crystal & symmetry & system & theory & remark & result \\
\hline
zirconium diboride & P6/mmm & Al_Zr defect, Δμi ≤ 0 and vacancy E_f ≥ 0 as the only bounds on the rich limits, no limits from other compounds & optB86b-vdW on r2SCAN geometries & not checked against measurements; may not be converged with the cell's size & solution energy (Zr-rich, Al from bulk Al) 3.54 eV; solution energy (B-rich, Al from bulk Al) 0.39 eV \\
amorphous InGaZnO_x (In/Ga/Zn molar ratio 1/1/4) & - & O atom (bonded to 4 Zn; 3.59 Å from the defect) at an O vacancy (charge 0; the missing O was bonded to 4 Zn; nearest metals Zn at 1.7 Å, Zn at 1.9 Å, Zn at 1.9 Å, Zn at 3.0 Å and In at 3.4 Å) & r2SCAN & not checked against measurements; a learned potential made the glass; with the core hole its sign may differ & initial-state O 1s binding-energy shift (relative to its element's mean in the defect-free film) -0.24 eV; initial-state O 1s binding-energy shift (relative to the same atom without the defect) -0.19 eV \\